{"formula": "ClGa4La3", "sg": "#140", "xc": "r²SCAN", "absorption of a small sphere in water (400 to 700 nm) [μm²/μm³]": 15, "absorption of a small sphere in water (700 to 1350 nm) [μm²/μm³]": 4.8}